First-principles data

[r2SCAN+rVV10] P63/mmc AuSn(10-11) on Fm-3m Cu(100), fit 3: W_sep = 2.33 J m⁻², shortest interatomic distance across the interface = 2.56 Å, Φ(film) − Φ(substrate) = -0.110 eV
[r2SCAN+rVV10] cubic SrSe(100) on cubic YNiBi(100), coincidence cell 2: W_sep = 1.38 J m⁻², shortest interatomic distance across the interface = 2.65 Å, interface dipole = -1.52 eV
[r2SCAN+rVV10] cubic Li2Se(110) on tetragonal AlInP2(100) [zincblende (110)]: W_sep = 1.41 J m⁻², shortest interatomic distance across the interface = 2.42 Å, interface dipole = -1.32 eV
[r2SCAN+rVV10] P21/c SrNb2O6(101) on P42/mnm TiO2(101): W_sep = 1.26 J m⁻², shortest interatomic distance across the interface = 1.81 Å, interface dipole = -0.209 eV
[r2SCAN+rVV10] tetragonal TaTe4(100) on fcc Cu(110), coincidence cell 3: W_sep = 1.38 J m⁻², shortest interatomic distance across the interface = 2.56 Å, Φ(film) − Φ(substrate) = 0.353 eV
[r2SCAN+rVV10] rhombohedral CaCN2(01-12) on zircon-type HfSiO4(101): W_sep = 1.56 J m⁻², shortest interatomic distance across the interface = 2.14 Å, interface dipole = -0.115 eV
[r2SCAN+rVV10] orthorhombic Sr2Ge(001) on orthorhombic perovskite NaMgF3(010): W_sep = 0.654 J m⁻², shortest interatomic distance across the interface = 2.49 Å, interface dipole = 0.360 eV
[r2SCAN+rVV10] rhombohedral BaNiF6(11-20) on tetragonal CsN3(110): W_sep = 0.389 J m⁻², shortest interatomic distance across the interface = 2.88 Å, interface dipole = 3.51 eV
[r2SCAN+rVV10] rhombohedral LiRhO2(0001) on monoclinic BiVO4(110), coincidence cell 2: W_sep = 1.31 J m⁻², shortest interatomic distance across the interface = 1.85 Å, interface dipole = -1.57 eV
[r2SCAN+rVV10] orthorhombic MoO3(100) on trigonal HfSe2(0001): W_sep = 0.176 J m⁻², shortest interatomic distance across the interface = 3.04 Å, interface dipole = 0.771 eV
[r2SCAN+rVV10] rhombohedral MgPdF6(01-12) on cubic RbI(110): W_sep = 0.390 J m⁻², shortest interatomic distance across the interface = 2.63 Å, interface dipole = 1.69 eV
[r2SCAN+rVV10] TiO2(110) (brookite type)–CuAu(101) interface (remark: this method failed a lab check: a work of adhesion's change between two substrates): W_sep = 0.680 J m⁻², W_ad (capped at 2γ_metal) = 0.676 J m⁻², angle of contact = 121 deg
[r2SCAN+rVV10] orthorhombic YCuS2(100) on tetragonal MgF2(110): W_sep = 1.12 J m⁻², shortest interatomic distance across the interface = 2.31 Å, interface dipole = 0.146 eV
[r2SCAN+rVV10] SnSe(100) (Pnma) on zircon-type NbBO4(110): W_sep = 0.268 J m⁻², shortest interatomic distance across the interface = 2.94 Å, interface dipole = -1.29 eV
[r2SCAN+rVV10] fcc Cu(110) on tetragonal CuInSe2(110) (remark: this method failed a lab check: work of separation): W_sep = 1.52 J m⁻²
[r2SCAN+rVV10] TiO2(001) (anatase type)–Cu(001) interface (remark: this method failed a lab check: a work of adhesion's change between two substrates): W_sep = 1.16 J m⁻², W_ad (capped at 2γ_metal) = 1.16 J m⁻², angle of contact = 115 deg
[r2SCAN+rVV10] β′-NbRu(101) on rhombohedral PdCoO2(0001), coincidence cell 3: W_sep = 5.47 J m⁻², shortest interatomic distance across the interface = 2.48 Å, Φ(film) − Φ(substrate) = -0.00239 eV
[r2SCAN+rVV10] cubic CoSi2(111) on tetragonal SnO(001) (remark: this method failed a lab check: work of separation): W_sep = 0.820 J m⁻²
[r2SCAN+rVV10] fcc Al(111) on tetragonal Ti3Ge(101): W_sep = 3.25 J m⁻², shortest interatomic distance across the interface = 2.55 Å, Φ(film) − Φ(substrate) = 0.170 eV
[r2SCAN+rVV10] rhombohedral MoB2(10-11) on rock-salt LaBi(100): W_sep = 2.10 J m⁻², shortest interatomic distance across the interface = 2.54 Å, Φ(film) − Φ(substrate) = 0.518 eV
[r2SCAN+rVV10] orthorhombic GeF2(100) on orthorhombic ZnSiN2(010): W_sep = 1.19 J m⁻², shortest interatomic distance across the interface = 1.66 Å, interface dipole = -0.143 eV
[r2SCAN+rVV10] wurtzite-type ZnO(11−20)–Ir(001) interface (remark: this method failed a lab check: a work of adhesion's change between two substrates): W_sep = 1.94 J m⁻², W_ad (capped at 2γ_metal) = 1.94 J m⁻², angle of contact = 117 deg
[r2SCAN+rVV10] Pm-3m KMnF3(100) on I4/mmm Sr2ZnN2(001): W_sep = 1.41 J m⁻², shortest interatomic distance across the interface = 2.07 Å, interface dipole = 2.20 eV
[r2SCAN+rVV10] R-3 CaSnF6(01-12) on 4H SiC(10-10): W_sep = 2.19 J m⁻², shortest interatomic distance across the interface = 1.63 Å, interface dipole = 0.658 eV